DFT-PBEsol run on monoclinic ruthenium rhodium telluride (RuRhTe4) (P21/c, #14) finished: theoretical E_gap = 0.00 eV
r²SCAN+D3(BJ)-ATM run on Cu2InSeS2 (Cc) finished: theoretical E_gap = 0.00 eV
DFT-PBEsol run on orthorhombic lithium barium phosphide (Li2BaP2) (Fmmm, #69) (remark: doubtful: the gap is so narrow that the bands may be crossed or inverted) finished: theoretical E_gap = 0.03 eV
DFT-HSE06 run on (010) monoclinic Cs2H5N surface (Cm, #8), 6.6 Å thick finished: theoretical E_gap = 3.31 eV